At the HISS level, an H atom in an interstitial position near the boundary between monoclinic HfO2(001) and amorphous SiO2 (distance to interface 2: 5.6 Å, in m-HfO2, CN = 1 with O for charge +1, CN = 3 with Hf for charge -1) (remark: one site in one model; its depth differs with its charge; the same calculation in HSE06 missed its lab check) shows a Fermi level above the monoclinic HfO2 VBM at which charge states +1 and -1 have equal formation energy of 4.61 eV.